Calculated properties

| crystal | space group | system | functional | remark | theoretical bandgap [eV] | experiment |
|---|---|---|---|---|---|---|
| Pt2NiCu3 | I41/amd | - | HSE06 | - | 0.00 | - |
| MnFeNiGa | F-43m | (110) surface, 6.0 Å film | HSE06 | - | 0.00 | - |
| Cr3C2 (trichromium dicarbide) | Cmcm | (110)-oriented surface, film thickness 10.7 Å | LDA | - | 0.00 | bulk Cr3C2 (Pnma): band gap = 0 eV (metallic, no gap) |
| (110)-oriented Mn2IrAl surface | F-43m | film thickness 4.1 Å | HSE06 | - | 0.00 | - |
| TaRh2 | Cmcm | (001) surface, 7.8 Å film | LDA | - | 0.00 | - |
| CsRb2In9 | I-4m2 | - | HSE06 | doubtful | 0.35 | - |
| (11-20)-oriented InAuCuBi surface | P3m1 | film thickness 8.7 Å | HSE06 | - | 0.00 | - |
| Sr3Cu4Al2 | C2/m | - | optB88-vdW | - | 0.00 | - |